DFT results

With HSE06+D3, we obtain for carbon dioxide [Pbcn] a calculated band-gap energy of 8.35 eV.

With DFT-PBEsol, we obtain for Sr2MgPd4Sb3 [P-4m2] (+3.6% biaxial strain in (100), no Poisson relaxation) an electronic density of states near the Fermi level (within about 0.2 eV) of 0.447 states/eV per atom and an avg. in-plane stress (+ = tension) of 5.881 GPa.